Simulation summary

| Compound | Symmetry | Case | Functional | Remark | Result |
|---|---|---|---|---|---|
| orthorhombic Al10Ag5Cd | Imm2 | middle one of the dopant pairs | MACE-MPA-0 (machine-learned potential) | doubtful: the cells may differ in a second way, such as a distortion that only some of them made, so their differences needn't come from the stated change | pair binding energy (negative = bound) -0.014 eV |
| orthorhombic Si3C | Cmcm | - | rev-vdW-DF2 | - | calculated band gap Eg 0.00 eV |
| MnMg2Cl6 | - | point defect O_Cl (next to 1 Mg and 2 Mn) in a sheet, 1-in-18 replacement | r2SCAN+rVV10 | doubtful | electron affinity 6.00 eV |
| orthorhombic AuLaSrSTe2(010) slab | Cmcm | 14.4 Å thick layer | TM | doubtful: it includes the strain energy of another functional's geometry | γ_surf 0.67 J/m2 |
| CuBSe2 | C2/m | Bi substituting for Se (4-fold site), 1 in 16 | HSE06 hybrid DFT | doubtful: it includes the strain energy of another functional's geometry | substitutional energy 1.89 eV |
| tetragonal InPd2Mg | P4/mmm | - | PET-OMAD-S (machine-learned potential) | - | Hill shear modulus 30.43 GPa; VRH-averaged elastic modulus E 83.89 GPa; Poisson's ratio (Voigt–Reuss–Hill average) 0.378; longitudinal wave speed cL in a polycrystal 4.167 km/s; speed of sound (shear waves, polycrystal) 1.843 km/s; ΘD (elastic) 244.2 K |
| ZrCuAl | P-62m | - | EAM (force field) | doubtful: it relaxed to a cell whose proportions differ from the given one's by over 8% | lowest ω_opt(Γ) (< 0 if imaginary) 102.4 cm-1 |
| monoclinic ordered InP0.4As0.4Sb0.2(010) slab | Cm | 6.5 Å thick layer | PBEsol+D3 | doubtful: it includes the strain energy of another functional's geometry | γ_surf 0.76 J/m2 |